DFT results

Pb4Te3Se, sheet
functional: rev-vdW-DF2
remark: doubtful: the cell and its end members may not have kept one structure
energy of mixing from PbSe and PbTe as such sheets: 13.31 meV/atom